Rh2Co3Ni [C2/m], +1% uniaxial strain along [001]; TM; density of states within about 0.2 eV of the Fermi level 1.127 states/eV per atom; spin polarisation near the Fermi level -40.07 %; largest spin moment on one atom 1.925 μB
CoZnSb [F-43m]; PBEsol+SOC; density of states within about 0.2 eV of the Fermi level 0.741 states/eV per atom
Hf3NbCN2 [I4mm]; r²SCAN+rVV10; density of states within about 0.2 eV of the Fermi level 0.360 states/eV per atom
ordered Hf0.25Zr0.25Ti0.5N [Pmm2]; LDA (VWN); density of states within about 0.2 eV of the Fermi level 0.288 states/eV per atom
CaZnAgGa [F-43m]; PBEsol+SOC; density of states within about 0.2 eV of the Fermi level 0.413 states/eV per atom; mean Fermi velocity 7.601 10⁵ m/s
MgScCuSn [F-43m], on the lattice of MgScPdSn; HISS (remark: doubtful); density of states within about 0.2 eV of the Fermi level 0.337 states/eV per atom; mean Fermi velocity 5.040 10⁵ m/s
TiFeMo [Imma]; DFT-HSE06; density of states within about 0.2 eV of the Fermi level 0.432 states/eV per atom
Ti2C [P42/mnm]; DFT (LDA); density of states within about 0.2 eV of the Fermi level 0.690 states/eV per atom
LiNi7 [Fm-3m], on the lattice of PtNi7; PBEsol+SOC; density of states within about 0.2 eV of the Fermi level 1.236 states/eV per atom; largest spin moment on one atom 0.573 μB; largest orbital moment on one atom, in size 0.050 μB
Ca2NiPtGa [Imm2], at 4.5 GPa; r²SCAN+rVV10; density of states within about 0.2 eV of the Fermi level 0.467 states/eV per atom
MgScPdIn [F-43m]; rSCAN; density of states within about 0.2 eV of the Fermi level 0.492 states/eV per atom; mean Fermi velocity 6.193 10⁵ m/s
YZrAs2 [R-3m], on the lattice of YZrP2; r²SCAN+SOC; density of states within about 0.2 eV of the Fermi level 0.379 states/eV per atom; mean Fermi velocity 6.425 10⁵ m/s
Ni2AuGa [P4/mmm], +2.4% biaxial strain in the (001) plane, other dimensions held; WC; density of states within about 0.2 eV of the Fermi level 0.466 states/eV per atom; mean Fermi velocity 2.198 10⁵ m/s; energy relative to the unstrained cell 16.65 meV/atom; mean in-plane stress, positive in tension 8.380 GPa
ZrTa3Al2C2 [P3m1]; HISS; density of states within about 0.2 eV of the Fermi level 0.269 states/eV per atom
Ta2NiAl3 [R-3m]; rVV10; density of states within about 0.2 eV of the Fermi level 0.533 states/eV per atom
cobalt distannide [I4/mcm], +1.2% uniaxial strain along [100]; DFT-HSE06; density of states within about 0.2 eV of the Fermi level 0.317 states/eV per atom; energy relative to the unstrained cell 1.751 meV/atom; uniaxial stress, positive in tension 2.507 GPa
L12 TiPd3 [Pm-3m], +1.5% biaxial strain in the (111) plane; HISS (remark: doubtful: the average over energy may be far from the value at the Fermi level itself, and can even change the other way); density of states within about 0.2 eV of the Fermi level 0.306 states/eV per atom
CoCuAl [I4mm], -3.6% uniaxial strain along [110]; DFT-PBEsol; density of states within about 0.2 eV of the Fermi level 0.573 states/eV per atom; mean Fermi velocity 3.414 10⁵ m/s; Drude plasma energy (mean over directions) 4.518 eV; resistivity times mean free path, ρλ (mean over directions) 11.05 10⁻¹⁶ Ω m²; energy relative to the unstrained cell 9.359 meV/atom; uniaxial stress, positive in tension -6.876 GPa
D022 VNi3 [I4/mmm]; DFT-r2SCAN; density of states within about 0.2 eV of the Fermi level 0.616 states/eV per atom; mean Fermi velocity 2.907 10⁵ m/s
VWPt2 [Cmmm]; DFT-PBEsol; density of states within about 0.2 eV of the Fermi level 0.833 states/eV per atom; mean Fermi velocity 3.738 10⁵ m/s; shear modulus (Hill average) 160.8 GPa; Young's modulus (Hill average) 408.7 GPa; Drude plasma energy (mean over directions) 5.897 eV; resistivity times mean free path, ρλ (mean over directions) 7.931 10⁻¹⁶ Ω m²
ordered Hf0.5Ti0.5Se2 [P2/m], -2% biaxial strain in the (100) plane; optB88-vdW; density of states within about 0.2 eV of the Fermi level 0.211 states/eV per atom; energy relative to the unstrained cell 8.197 meV/atom; mean in-plane stress, positive in tension -2.762 GPa
Ni2MgSb [Fm-3m]; SCAN; density of states within about 0.2 eV of the Fermi level 0.394 states/eV per atom; mean Fermi velocity 6.606 10⁵ m/s
NbPt [P4/nmm], on the lattice of WPt; rSCAN; density of states within about 0.2 eV of the Fermi level 0.551 states/eV per atom; mean Fermi velocity 5.461 10⁵ m/s
NbMoPd [P4/nmm], -1% biaxial strain in the (001) plane; TM; density of states within about 0.2 eV of the Fermi level 0.659 states/eV per atom; energy relative to the unstrained cell 3.358 meV/atom; mean in-plane stress, positive in tension -3.305 GPa
InAl2Sn [Fm-3m]; DFT (LDA) (remark: doubtful); density of states within about 0.2 eV of the Fermi level 0.437 states/eV per atom; mean Fermi velocity 12.26 10⁵ m/s
Si2CGe [P-4m2], at 7.5 GPa; vdW-DF-cx; density of states within about 0.2 eV of the Fermi level 0.186 states/eV per atom; mean Fermi velocity 4.963 10⁵ m/s
Ti3C2 [P-3m1]; DFT-HSE06; density of states within about 0.2 eV of the Fermi level 0.508 states/eV per atom
hexagonal molybdenum phosphide, +3% shear strain between [0001] and [11-20]; DFT-r2SCAN; density of states within about 0.2 eV of the Fermi level 0.375 states/eV per atom; mean Fermi velocity 6.353 10⁵ m/s; Drude plasma energy (mean over directions) 5.486 eV; resistivity times mean free path, ρλ (mean over directions) 11.53 10⁻¹⁶ Ω m²; energy relative to the unstrained cell 6.975 meV/atom; shear stress 5.194 GPa
Nb2Ni3Co [R-3m]; DFT-r2SCAN; density of states within about 0.2 eV of the Fermi level 1.480 states/eV per atom; shear modulus (Hill average) 103.1 GPa; Young's modulus (Hill average) 270.1 GPa; elastic constant C11 372.7 GPa; elastic constant C12 185.3 GPa; elastic constant C13 152.6 GPa
MgZr2Au3 [P4/mmm]; mBEEF; density of states within about 0.2 eV of the Fermi level 0.753 states/eV per atom
NbV2C2 [R-3m]; DFT-HSE06; density of states within about 0.2 eV of the Fermi level 0.360 states/eV per atom
YAgNi [Imma]; r²SCAN+rVV10; density of states within about 0.2 eV of the Fermi level 0.622 states/eV per atom